According to rev-vdW-DF2, Al(C2H5)2(EtCp) adsorbed on Al-terminated RuAl(100) has an adsorption-induced change in zero-point energy of -0.07 eV, a total net Bader charge summed over the adsorbate atoms of -1.69 e, a ΔΦ upon adsorption (1 adsorbate per 1.61 nm²) of 0.07 eV and a largest harmonic frequency of the adsorbed species of 3072 cm-1.
According to rev-vdW-DF2, the surface dissociation step CH2N* + * → CH2* + N* on Al/Ni-terminated NiAl(110) (remark: not checked against measurements) has a reaction energy for separately adsorbed reactants and products of 0.69 eV.
At the ωB97M-V//PBE0-D3(BJ) level, the gas-phase reaction SiH2(NHtBu)2 → SiH2(NH2)(NHtBu) + Me2C=CH2 (remark: not checked against measurements) shows a molar enthalpy of reaction, Δ_rH_m, at 298 K of 64.3 kJ/mol, a Gibbs energy change on reaction at 298 K and 1 bar of 6 kJ/mol, a Gibbs energy change on reaction at 500 K and 1 bar of -35 kJ/mol and a Gibbs energy change on reaction at 700 K and 1 bar of -76 kJ/mol.
At the optB88-vdW//rev-vdW-DF2 level, SiCl adsorbed on Ru(0001) (A = 1.02 nm²) shows an E_f/adsorbate (mean) at 10.8 per nm², gas references SiH4, HCl and H2 of -2.06 eV.
At the r2SCAN+rVV10 level, Pca2₁ HfO2 with Al on 12.5% and Nb on 12.5% of the cation sites (cell and ions relaxed to zero stress, single Hf24Al4Nb4O64 SQS cell) (remark: not checked against measurements) shows a ⟨ε_∞⟩ of 4.76.
At the DD-PBE0 level, interstitial H2 in low-density a-InGaZnO4 (5.24 g/cm³) (remark: a learned potential made the glass; not checked against measurements) shows a SD of min. single-hop barrier over void-adjacent sites (H2 → metal-bound H + OH, charge 0) of 0.21 eV and a scatter (one standard deviation) among sites beside voids of the barrier for the easiest single jump of H2 to another position in charge state 0 of 0.54 eV.
At the r2SCAN level, interstitial H in alpha-quartz SiO2 (space group P3221) (charge +1, C1 symmetry) (remark: may depend on the cell's size and k-points) shows a hydrogen–oxygen bond distance in the defect center of 0.998 Å, a H···A distance (A = nearest acceptor faced by the defect H, here O) of 1.931 Å and a net integrated spin magnetization of 0 Bohr magnetons.
According to PBE0-D3(BJ)/SMD//B3LYP-D4, Si-H cleavage by OH⁻(aq) in SiH(SiH3)2-H (cluster model for Si) (4 additional explicit water molecules, 1 M etchant, associative mechanism) (remark: this method missed its lab check; in ωB97M-V/SMD it lies below a neighboring minimum, so is no barrier from that side) has a G(TS3, H transfer) − G(isolated reactants) at 25 °C of 51.2 kJ/mol.
At the r2SCAN level, an O atom (bonded to 2 In and 1 Ga; 3.23 Å from the defect) at an O vacancy (charge 0; the missing O was bonded to 4 In; nearest metals In at 1.9 Å, In at 2.1 Å, In at 2.2 Å, Ga at 3.3 Å and In at 3.6 Å) in amorphous In-Ga oxide (In:Ga = 1:2) (remark: not checked against measurements; a learned potential made the glass; with the core hole its sign may differ) shows an initial-state ΔBE(O 1s) vs. the O mean in the defect-free film of 0.27 eV and an initial-state O 1s core-level shift (CLS) from the same atom's binding energy in the pristine structure of 0.05 eV.
At the RPBE//rev-vdW-DF2 level, the reaction cyclo[CH(SiCl2)CHCHCHCH]* → (Cp)* + SiCl2* on Si-terminated NbSi2(10-12) shows an activation energy (E_a) relative to the adsorbed reactant state of 0.57 eV.
According to ωB97M-V//ωB97X-D3(BJ), the gas-phase reaction Si(CH3)3(N(CH3)2) + SiCl(OSiH3)3 → SiCl(CH3)3 + Si(OSiH3)3(N(CH3)2) (second reactant: a molecular model of a chloride; surface modeled: silica) (remark: not checked against measurements; part of the path wasn't followed, so the barrier may be higher) has an enthalpy of the singlet transition state relative to the separated reactants at 298 K of 83.1 kJ/mol.
According to HSE06 on r2SCAN+rVV10 geometries, a TiO2/HfO2 superlattice (rutile phase, (110) stacking) (1/1 cation-layer stacking, stress-free, Pm symmetry) (remark: not checked against measurements) has a calculated band gap of 4.00 eV.
At the HSE06 on r2SCAN geometries level, an In atom (bonded to 6 O; to 5 O without the defect; 3.88 Å from the defect) at an O vacancy (charge +2; the missing O was bonded to 3 In and 1 Zn; nearest metals In at 2.1 Å, In at 2.2 Å, Zn at 2.3 Å, In at 2.7 Å and Zn at 3.2 Å) in indium zinc oxide (amorphous, 2 In per 1 Zn) (remark: such values missed their lab check, which had only other elements; a learned potential made the glass; includes a lasting rearrangement of the glass; the sign means little, as η is near 1) shows a ¹¹⁵In quadrupolar coupling constant C_Q of -130 MHz.
According to ωB97M-V//ωB97X-D3(BJ), the gas-phase dissociation InMeI2⁻ → InI2⁻ + CH3 (remark: not checked against measurements) has an E_diss at 0 K of 1.01 eV.
According to HSE06 on r2SCAN geometries, an O atom (bonded to 3 In and 1 Ga; 2.73 Å from the defect) at interstitial H (charge -1; as H on metal; nearest metals In at 1.8 Å, Ga at 2.2 Å, Zn at 2.3 Å, In at 3.1 Å and In at 3.3 Å) in amorphous In-Ga-Zn oxide (In:Ga:Zn = 3:1:2) (remark: such values missed their lab check; a learned potential made the glass; usually not the lowest form at this charge) has an electric quadrupole coupling constant C_Q of the O-17 nucleus of -3.45 MHz.
At the r2SCAN with HSE06 band edges level, a substitutional Sr impurity in diamond cubic Si (space group Fd-3m, #227) shows a lowest stable charge state of -1 e.